Relaxed structures from a DFT study of Pt at the Σ5 (310)[001] symmetric tilt grain boundary in fcc Cu

They can include metastable forms and reference structures, such as a clean host or a free molecule. Learned potentials proposed many of the starting structures, and made any amorphous part.

A slab (Cu160Pt), relaxed in r2SCAN with the first 24 atoms held:
161
Lattice="7.1513 5.6536 0 -7.1513 5.6536 0 0 0 35.08" pbc="T T F"
Cu -0.896 1.426 16.55
Cu -4.472 7.081 16.55
Cu -0.896 7.08 16.55
Cu 2.679 7.08 16.55
Cu -2.684 3.153 16.962
Cu 0.891 3.153 16.962
Cu -2.684 8.807 16.962
Cu 0.891 8.807 16.962
Cu 0.891 0.918 18.105
Cu -4.472 4.739 18.09
Cu -0.896 4.739 18.09
Cu 2.679 4.74 18.09
Cu -2.684 6.572 18.105
Cu 0.891 6.572 18.105
Cu 4.467 6.572 18.105
Cu -0.896 10.393 18.09
Cu -2.684 3.146 19.253
Cu 0.891 3.147 19.253
Cu -2.684 8.8 19.253
Cu 0.891 8.8 19.253
Cu -0.896 1.416 19.671
Cu -4.472 7.071 19.671
Cu -0.896 7.07 19.671
Cu 2.679 7.07 19.671
Cu -4.465 4.876 6.494
Cu -0.889 4.876 6.493
Cu 2.686 4.876 6.492
Cu -0.889 10.529 6.493
Cu 0.899 0.875 6.997
Cu -2.677 6.529 6.997
Cu 0.899 6.529 6.996
Cu 4.475 6.529 6.997
Cu -0.889 2.562 7.473
Cu 2.686 2.562 7.473
Cu -0.889 8.216 7.473
Cu 2.687 8.216 7.473
Cu -2.677 4.228 8.008
Cu 0.899 4.228 8.008
Cu 4.474 4.228 8.008
Cu 0.899 9.882 8.009
Cu -4.466 5.983 8.633
Cu -0.89 5.983 8.632
Cu 2.686 5.983 8.632
Cu 6.262 5.983 8.632
Cu 0.898 2.029 9.19
Cu -2.678 7.683 9.19
Cu 0.897 7.683 9.19
Cu 4.473 7.683 9.19
Cu -4.467 3.711 9.748
Cu -0.891 3.711 9.747
Cu 2.684 3.711 9.747
Cu -0.891 9.365 9.747
Cu -6.255 5.394 10.31
Cu -2.679 5.394 10.31
Cu 0.897 5.394 10.309
Cu 4.472 5.394 10.309
Cu -0.891 1.437 10.882
Cu -4.467 7.091 10.882
Cu -0.891 7.091 10.881
Cu 2.685 7.091 10.881
Cu -2.68 3.133 11.452
Cu 0.896 3.133 11.452
Cu -2.68 8.787 11.452
Cu 0.896 8.787 11.452
Cu -4.467 4.828 12.016
Cu -0.892 4.828 12.015
Cu 2.684 4.828 12.015
Cu -0.892 10.482 12.016
Cu 0.895 0.863 12.577
Cu -2.68 6.517 12.577
Cu 0.895 6.516 12.576
Cu 4.471 6.517 12.577
Cu -0.894 2.563 13.144
Cu 2.683 2.563 13.144
Cu -0.893 8.216 13.143
Cu 2.683 8.216 13.143
Cu -2.682 4.262 13.718
Cu 0.894 4.261 13.717
Cu 4.469 4.261 13.717
Cu 0.893 9.915 13.717
Cu -4.471 5.955 14.284
Cu -0.895 5.954 14.284
Cu 2.68 5.954 14.284
Cu 6.256 5.955 14.283
Cu 0.892 1.977 14.824
Cu -2.683 7.631 14.824
Cu 0.892 7.631 14.823
Cu 4.467 7.631 14.824
Cu -4.472 3.718 15.403
Cu -0.896 3.718 15.404
Cu 2.679 3.718 15.404
Cu -0.896 9.371 15.402
Cu -6.259 5.379 16.005
Cu -2.684 5.379 16.006
Cu 0.893 5.379 16.005
Cu 4.468 5.379 16.006
Cu -6.26 5.373 20.202
Cu -2.687 5.373 20.2
Cu 0.891 5.373 20.201
Cu 4.468 5.373 20.2
Cu -4.473 3.711 20.804
Cu -0.896 3.713 20.802
Cu 2.68 3.713 20.801
Cu -0.896 9.366 20.803
Cu 0.893 1.971 21.392
Cu -2.682 7.623 21.393
Cu 0.893 7.623 21.394
Cu 4.468 7.623 21.393
Cu -4.469 5.945 21.936
Cu -0.894 5.945 21.93
Cu 2.682 5.945 21.93
Cu 6.257 5.945 21.936
Cu -2.682 4.256 22.487
Cu 0.894 4.257 22.491
Cu 4.47 4.255 22.488
Cu 0.894 9.909 22.491
Cu -0.895 2.562 23.065
Cu 2.684 2.563 23.065
Cu -0.892 8.212 23.069
Cu 2.68 8.213 23.07
Cu 0.894 0.862 23.637
Cu -2.68 6.515 23.637
Cu 0.894 6.512 23.641
Cu 4.467 6.514 23.639
Cu -4.47 4.82 24.199
Cu -0.897 4.827 24.196
Cu 2.683 4.827 24.195
Cu -0.896 10.473 24.198
Cu -2.685 3.129 24.76
Cu 0.894 3.134 24.756
Cu -2.68 8.782 24.761
Cu 0.893 8.778 24.768
Cu -0.899 1.437 25.328
Cu -4.463 7.09 25.328
Cu -0.889 7.093 25.338
Cu 2.678 7.093 25.337
Cu -6.257 5.396 25.885
Cu -2.686 5.412 25.898
Cu 0.894 5.413 25.906
Cu 4.476 5.411 25.898
Cu -0.894 3.718 26.445
Cu 2.686 3.718 26.445
Cu -4.479 3.714 26.456
Cu -0.882 9.367 26.456
Cu 0.896 2.009 26.976
Cu -2.676 7.621 27.054
Cu 0.897 7.633 27.085
Cu 4.468 7.62 27.054
Cu -4.411 5.925 27.63
Cu -0.894 5.949 27.61
Cu 2.685 5.949 27.609
Cu 6.202 5.925 27.631
Cu -2.647 4.234 28.087
Cu 4.44 4.234 28.087
Cu 0.896 4.268 28.101
Cu 0.896 9.912 28.176
Cu -0.897 2.586 28.624
Cu 2.688 2.587 28.624
Cu -0.91 8.254 28.595
Cu 2.702 8.254 28.593
Pt 0.896 0.919 29.226
